With GGA-PBEsol, we obtain for BeCu2SnSe4 [I-42m] (on the lattice of BeCu2SnS4) a DOS near EF (about ±0.2 eV) of 0.037 states/eV per atom.
With GGA-PBEsol, we obtain for CuAgBi2O4 [C2/m, no. 12] a polycrystalline shear modulus in the Voigt-Reuss-Hill approximation of 19.38 GPa, a Young's modulus (Voigt–Reuss–Hill average) of 52.79 GPa, a max. Γ phonon freq. (computed cell) of 641.3 cm^-1, a mixing energy relative to CuBiO2 and AgBiO2 in the C2/m structure of -4.468 meV/atom, a νH of 0.362 and a longitudinal sound velocity vl (polycrystalline) of 3.368 km/s.